the reaction CH3NCH2* + O* → CH3NCH* + OH* on Mo(321) by harmonic transition-state theory on r2SCAN+rVV10//rev-vdW-DF2 (remark: the same calculation in rev-vdW-DF2 missed its lab check on barriers) → 200 °C forward rate constant per site at unit coverages, log10(k/s⁻¹) -1.4, 300 °C forward rate constant per site at unit coverages, log10(k/s⁻¹) 1.1, 400 °C forward rate constant per site at unit coverages, log10(k/s⁻¹) 2.8, log10(k<sub>rev</sub>/s⁻¹) at 300 °C, per site at unit coverages 3.0
the reaction Ru(cyclo[C(CHCH3)CHCHCHCH])(dmpd)* → Ru(dmpd)* + cyclo[C(CHCH3)CHCHCHCH]* on Ru(10-11), dmpd: 2,4-dimethylpentadienyl by harmonic transition-state theory on optB88-vdW//rev-vdW-DF2 (remark: the same calculation in rev-vdW-DF2 missed its lab check on barriers; close to its periodic image, so may depend on the cell's size; the barrier may be too low, as DFT didn't follow the whole path; the saddle is mainly another motion than the bond's breaking) → log10 of the forward rate constant in s⁻¹ at 200 °C 8.8, log10 of the forward rate constant in s⁻¹ at 300 °C 9.4, log10 of the forward rate constant in s⁻¹ at 400 °C 9.9